{"compound": "Au2Ni7", "space_group": "#162", "method": "DFT (PBEsol)", "N(E) within ~0.4 eV of E_F [states/eV per atom]": 1.472, "near-E_F spin polarization [%]": -63.55, "largest single-site spin moment (m_max) [μ_B]": 0.655}